DFT results

r2SCAN predicts that LaPt2In in R-3m has a states at the Fermi level per eV per atom of its element (La 5d) of 0.58, a states at the Fermi level per eV per atom of its element (La 4f) of 0.083, a states at the Fermi level per eV per atom of its element (Pt 5d) of 0.18, a states at the Fermi level per eV per atom of its element (In 5s) of 0.044 and a states at the Fermi level per eV per atom of its element (In 5p) of 0.56.
r2SCAN gives Cu2Zn in I4_1/amd an interband ε2 (3 eV) of 10 and an interband ε2 (5 eV) of 5.6.